Simulation summary

| Crystal | Space group | Case | Functional | Remark | Result |
|---|---|---|---|---|---|
| a-HfF₄ | - | reaction Hf* + 4 F* + 3 Hacac(g) → Hf vacancy + HfF(acac)3(g) + 3 HF(g) at a top Hf atom (originally bonded to 6 F), 1.39 nm² cell | r2SCAN+rVV10 | this method missed its lab check on which materials etch; one site of one small amorphous model | overall reaction energy per atom removed 2.68 eV |
| bare W(110) | - | 1,3-dimethylimidazol-2-ylidene adsorbed, 1.13 nm² cell | r2SCAN+rVV10 | - | change in the cell's dipole moment on adsorption (positive if its positive end points outward) 0.85 e Å; change in work function on adsorption -1.36 eV; zero-point correction to the adsorption energy -0.02 eV; harmonic entropy of adsorption (250 °C, 1 bar) -215 J/(mol K) |
| a-InGaZnO (In:Ga:Zn = 1:2:1) | - | Ga atom (bonded to 4 O at 1.83 to 1.88 Å) (the lower in coupling of 2 such), defect-free, quenched sample 4 | r2SCAN with semicore states | such values missed their lab check; a learned potential made the glass | quadrupole coupling C_Q of ⁷¹Ga 12.6 MHz |
| one gallium atom on free-standing monolayer 1H-MoS₂ with one molybdenum vacancy | - | where it lands | r2SCAN+rVV10 | this method missed its lab check | distance from the sheet's mid-plane 0.00 Å |
| isolated neutral Ti–Ti diatomic system | - | lowest electronic state found, the interaction energy over the bare nuclei's repulsion | scalar-relativistic r2SCAN | not checked against measurements | screening function (0.5 Å apart) 0.0675; screening function (0.6 Å apart) 0.0461; screening function (0.7 Å apart) 0.0293 |
| breaking of the Al-Sb bond in a cluster model of AlSb, Al(OH)₂(H₂O)-SbH₂, on reaction with HBr in the aqueous phase | - | 3 further explicit waters, etchant at 1 mol/L, its parts already together, a path on which the metal first binds the new group | B3LYP-D4/C-PCM | this method missed its lab check; the metal has fewer neighbors than in many solids, so may react far more easily than its film; the metal may hold too few waters; ωB97M-V's barriers on metals are below measured ones | Gibbs energy rise at 25 °C (between the two points that set ωB97M-V's barrier) 55.5 kJ/mol |
| cubic TiN (titanium mononitride) | No. 225 | (7 1̄ 1) surface plane, unreconstructed, vicinal to (100), lowest-energy edge termination in PBEsol at midway chemical potentials, whose least coordinated atom is N with 3 neighbours, with 0.5 more N atoms per period than the crystal and its terraces would have | LDA on rescaled PBEsol geometries | not checked against measurements | surface energy (chemical potentials midway between the pure elements' limits) 2.3 J/m² |
| the Si adatom on Si/Zr-terminated CrB-type ZrSi(001) | - | ideal cut | PBEsol + transition-state theory with r2SCAN vibrations | the same calculation in r2SCAN missed its lab check on pure metals' adatoms; this ideal face wouldn't be stable in equilibrium | log10 of the defect's own diffusion coefficient in cm²/s at 300 °C (across [100]) -20.4 |
| zinc blende GaN co-doped with 16.7% Mg and 16.7% Ti on the cation sites | - | stress-free, one quasi-random Ga32Mg8Ti8N48 cell | r2SCAN+rVV10 | not checked against measurements | lattice constant a 4.538 Å |
| PtSe₂ (top)/ZrS₂ (bottom) bilayer with antiparallel alignment and AbC BaC stacking | - | sites lettered from the bottom, anions in capitals, strained to a common lattice | rev-vdW-DF2 | not checked against measurements; sensitive to the choice of valence shells | energy relative to AbC AcB stacking 16.62 meV per unit cell; interlayer spacing between the facing atomic planes 3.029 Å |
| gaseous IrO4⁻ | - | triplet, anion of: iridium tetroxide | ωB97X-D3(BJ) | - | zero-point energy 0.289 eV; lowest harmonic wavenumber 207 cm-1; highest harmonic wavenumber 949 cm-1 |
| thermal ALD of Mo3Si on Si-terminated Mo3Si(110) from MoH2Cp2, then Si3H8 | - | doses: 10 Pa for 2 s then 100 Pa for 10 s, with 5 s purges | a mean-field microkinetic model on optB88-vdW//rev-vdW-DF2 (worse than guessing on published processes) | this model missed its lab check; growth from the precursor alone may be false; the model has no sink for the precursor's carbon, so any that stays limits growth; no growth of Mo3Si, with solid SiC favoured; that may be false, as this functional puts deposition too far uphill | net Mo growth per cycle (100 °C) 0.00 atoms/nm²; net Si growth per cycle (100 °C) 0.00 atoms/nm² |
| gaseous MoCpMe2⁻ | - | triplet, anion of: (cyclopentadienyl)dimethylmolybdenum | ωB97X-D3(BJ) | a ground state's spin is unsure | zero-point energy 4.153 eV |
| slab model of the orthorhombic Pca21 ZrO₂ (001) surface (free-standing, 3 cation layers) | - | polar axis c, 1×2 cell, with 1 × (O²⁻ added on the positive face and O²⁻ taken off on the negative face) per 53 Å² cell | r2SCAN+rVV10 | not checked against measurements; it may have no barrier to the lower form; only metastable | mean cation Bader charge in cation layer 1 (counted from the polarization's positive face) 2.58 e; mean cation Bader charge in cation layer 2 (counted from the polarization's positive face) 2.66 e; mean cation Bader charge in cation layer 3 (counted from the polarization's positive face) 2.59 e |
| GeH₂(SiH₃)-SiH₃ + Cl₂ reaction in water (Ge–Si bond oxidation, cluster model of SiGe) | - | 3 further explicit waters, etchant at 1 mol/L, one-step oxidation | LC-ωPBE-D3(BJ)/SMD//B3LYP-D4 | this method missed its lab check; the change with temperature is unreliable; ωB97M-V's barriers for Ge and SiGe are far above those from measured etch rates | log10 of the Eyring rate per bond in s⁻¹ (80 °C, 1 mol/L of etchant) -6.2 |
| Rh adatom on RhSi(100) (B20 structure, Rh/Si termination) | - | ideal cut, lowest-energy termination | PBEsol + transition-state theory with r2SCAN vibrations | the same calculation in r2SCAN missed its lab check on pure metals' adatoms; a lower path may exist | log10 of the defect's own diffusion coefficient in cm²/s at 300 °C (along the slower of two perpendicular surface axes) -16.3; log10 of the surface mass-transport diffusivity δD in cm³/s at 100 °C (along the slower of two perpendicular surface axes, stoichiometric crystal) -50.1; log10 of the surface mass-transport diffusivity δD in cm³/s at 300 °C (along the slower of two perpendicular surface axes, stoichiometric crystal) -36.1; log10 of the surface mass-transport diffusivity δD in cm³/s at 400 °C (along the slower of two perpendicular surface axes, stoichiometric crystal) -32.3 |